DFT results

ZrI₄* + AlH₃* → AlH₃I* + ZrI₃* on the Al-terminated (110) surface of D0₂₃ ZrAl₃ | harmonic transition-state theory on RPBE//rev-vdW-DF2 | log10 of the forward rate coefficient in s⁻¹ per surface site at 200 °C, for unit coverages of the reactants 4.0 | log10 of the forward rate coefficient in s⁻¹ per surface site at 300 °C, for unit coverages of the reactants 5.5 | log10 of the forward rate coefficient in s⁻¹ per surface site at 400 °C, for unit coverages of the reactants 6.5 | log10 of the reverse rate coefficient in s⁻¹ per surface site at 300 °C, for unit coverages of the reacting species 7.1
reaction CHCHCHCHC* → CHCHCHC* + CH* on Al/Cu-terminated η2-CuAl(001) (axes b < c < a) | harmonic transition-state theory on r²SCAN+rVV10//rev-vdW-DF2 (remark: the same calculation in rev-vdW-DF2 missed its lab check on barriers) | log10 k_fwd (s⁻¹) at 200 °C -3.7 | log10 k_fwd (s⁻¹) at 300 °C -0.8 | log10 k_fwd (s⁻¹) at 400 °C 1.2 | log10 of the reverse rate coefficient in s⁻¹ per surface site at 300 °C, for unit coverages of the reacting species 1.3
breakdown of SiCl₂OCH(CH₃)₂ already adsorbed on Si/Ti-terminated Ti₅Si₃(0001) into CH₃CH(CH₃)O* and SiCl₂* | harmonic transition-state theory on rev-vdW-DF2 (remark: this method missed its lab check on barriers; the program warned about an electronic state; the barrier may be too low, as DFT didn't follow the whole path) | log10 k_fwd (s⁻¹) at 200 °C 3.4 | log10 k_fwd (s⁻¹) at 300 °C 5.2 | log10 k_fwd (s⁻¹) at 400 °C 6.4 | log10 of the reverse rate coefficient in s⁻¹ per surface site at 300 °C, for unit coverages of the reacting species -5.5
HCOOH* → CHOH* + O* on ethylbenzene-precovered Mo(321) (1.2 molecules/nm²), 1.67 nm² cell, PhEt: ethylbenzene | harmonic transition-state theory on r²SCAN+rVV10//rev-vdW-DF2 (remark: the same calculation in rev-vdW-DF2 missed its lab check on clean surfaces' barriers) | log10 k_fwd (s⁻¹) at 200 °C 7.6 | log10 k_fwd (s⁻¹) at 300 °C 8.6 | log10 k_fwd (s⁻¹) at 400 °C 9.3 | log10 of the reverse rate coefficient in s⁻¹ per surface site at 300 °C, for unit coverages of the reacting species -2.4
the reaction Si2Cl6* → 2 SiCl3* on Si-terminated NiSi2(111) precovered with 5.2 CH2CHCH2 per nm², 1.15 nm² cell | harmonic transition-state theory on RPBE//rev-vdW-DF2 (remark: the surface itself rearranges; the layer has a lower arrangement that the search missed; the barrier may be too high, as the path starts above the reactants' lowest state; the layer rearranges into a higher form than its reference, and a lower one may exist; the search may have missed a lower arrangement of the layer; the barrier may be too low, as DFT didn't follow the whole path; may be too fast, as any rise to the separated fragments isn't counted; the reactant is unbound in this method, so this means little) | log10 k_fwd (s⁻¹) at 200 °C -78.0 | log10 k_fwd (s⁻¹) at 300 °C -62.3 | log10 k_fwd (s⁻¹) at 400 °C -51.3
the reaction AlH(CH3)Cl* → Al(CH3)Cl* + H* on Al/Ru-terminated RuAl(110) | harmonic transition-state theory on optB88-vdW//rev-vdW-DF2 (remark: the same calculation in rev-vdW-DF2 missed its lab check on barriers) | log10 k_fwd (s⁻¹) at 200 °C 12.6 | log10 k_fwd (s⁻¹) at 300 °C 12.8 | log10 k_fwd (s⁻¹) at 400 °C 12.9 | log10 of the reverse rate coefficient in s⁻¹ per surface site at 300 °C, for unit coverages of the reacting species 13.1 | log10 of the reaction probability per gas-surface collision at 300 °C 0.0
bond scission of adsorbed CH₃NC(CH₃)O that gives CH₃C(O)NCH₂* and H* on cobalt (0001) | harmonic transition-state theory on rev-vdW-DF2 (remark: this method missed its lab check on barriers) | log10 k_fwd (s⁻¹) at 200 °C 7.1 | log10 k_fwd (s⁻¹) at 300 °C 8.1 | log10 k_fwd (s⁻¹) at 400 °C 8.8 | log10 of the reverse rate coefficient in s⁻¹ per surface site at 300 °C, for unit coverages of the reacting species 7.4
reaction Hf(CH3)2Cp2* → Hf(cyclo[CCHCHCHCH])(CH3)2(Cp)* + H* on Hf/N-terminated HfN(100) | harmonic transition-state theory on rev-vdW-DF2 (remark: this method missed its lab check on barriers; an adsorbed state has a lower form, perhaps behind a barrier; the saddle has no imaginary mode on a rigid slab) | log10 k_fwd (s⁻¹) at 200 °C 5.8 | log10 k_fwd (s⁻¹) at 300 °C 6.7 | log10 k_fwd (s⁻¹) at 400 °C 7.4